{"formula": "Ge(100)-(2×1) surface made up of H–Ge–Ge–SH dimers with all SH groups on one side of the row", "case": "band of the S-H stretch of weakly hydrogen-bonded SH bonded to Ge (one mode per cell) at the reacting site after the step S-H* + MoO2Cl2 → S-MoO2Cl* + HCl, cell area 1.3 nm²", "xc": "r2SCAN+rVV10", "remark": "the product may have lower forms; rough for a hydrogen-bonded group", "0→1 transition wavenumber (Morse oscillator estimate) [cm-1]": 2487}
{"formula": "(10-10)-oriented β-Si3N4 with 4.5 NH2 and 4.5 NH surface species per nm²", "case": "band of the antisymmetric N-H stretch of weakly hydrogen-bonded NH2 bonded to Si (one mode per cell) at the reacting site after the step N-H* + Hf(NMe2)4 → N-Hf(NMe2)3* + HNMe2, cell area 1.3 nm²", "xc": "r2SCAN+rVV10", "remark": "such values missed their lab check in r2SCAN+rVV10; the product may have lower forms; rough for a hydrogen-bonded group", "0→1 transition wavenumber (Morse oscillator estimate) [cm-1]": 3360}
{"formula": "α-cristobalite SiO2(101) with a single-silanol density of 4.9 nm⁻²", "case": "band of the O-H stretch of weakly hydrogen-bonded OH bonded to Si (the higher in wavenumber of 2 such; 2 modes per cell) at the reacting site before the step O-H* + Hf(MeCp)2Me(OMe) → O-Hf(MeCp)2Me* + MeOH, cell area 1.6 nm²", "xc": "r2SCAN+rVV10", "remark": "such values missed their lab check in r2SCAN+rVV10; rough for a hydrogen-bonded group", "0→1 transition wavenumber (Morse oscillator estimate) [cm-1]": 3582}